{"compound": "4H-SiC", "space_group": "P63mc", "system": "Mg on Si's site next to O on C's site, 4H polytype, charge -1, spin 1/2, on the hexagonal site of C and the quasi-cubic site of Si, about Cs symmetry, nucleus: Si with 4 C at 1.89 to 1.90 Å, 2.7 Å from the atom with the most spin", "method": "HSE06", "remark": "the isotropic part lacks core polarization", "²⁹Si Fermi contact term [MHz]": -37.6, "anisotropic ²⁹Si hyperfine constant b (A∥ = a + 2b) [MHz]": -1.62}